Simulation summary

Formula; Space group; Case; Theory; Remark; Result
CoPdNi; P-3m1; -; DFT (PBE); -; "DOS within ~0.4 eV of EF 1.256 states/eV per atom; spin polarisation of the electronic states near the Fermi level -65.28 %; maximum local spin moment 1.840 Bohr magnetons"
NbMo3Se8; Pmm2; -; optB88-vdW; -; DOS within ~0.4 eV of EF 0.332 states/eV per atom
SrCd; Pm-3m; Ba(Sr) center, sublattice concentration 1/16; DFT (r2SCAN); -; DOS within ~0.4 eV of EF 0.710 states/eV per atom
NbWMo2Se8; Pmm2; -; rev-vdW-DF2; -; DOS within ~0.4 eV of EF 0.317 states/eV per atom
Si3CGe2; I-4m2; V(C) (q = 0) center, supercell of 30 atoms; GFN1-xTB (tight binding); -; DOS within ~0.4 eV of EF 0.256 states/eV per atom
HfTi2N3; P-3m1; -; r²SCAN+rVV10+SOC; -; DOS within ~0.4 eV of EF 0.358 states/eV per atom
δ-molybdenum mononitride; P6_3mc; -; DFT (LDA); -; DOS within ~0.4 eV of EF 0.404 states/eV per atom
B2 cobalt monoaluminide; Pm-3m; -; DFT (PBE); doubtful; DOS within ~0.4 eV of EF 0.428 states/eV per atom
Ta2SiGe; Pmm2; V(Ge) (q = 0) center, supercell of 32 atoms; DFT (PBEsol); -; DOS within ~0.4 eV of EF 0.451 states/eV per atom
NiAgCu2; P2_1/m; Li(Cu) center (next to 9 Cu and 3 Ni), doped with 12.5% lithium; DFT (PBEsol); -; DOS within ~0.4 eV of EF 0.581 states/eV per atom
Zr5HfCN5; P3m1; -; DFT (PBEsol); -; DOS within ~0.4 eV of EF 0.283 states/eV per atom
gold; Fm-3m; -; rVV10; doubtful: the k-mesh, or the interpolation on it, may be too coarse; DOS within ~0.4 eV of EF 0.355 states/eV per atom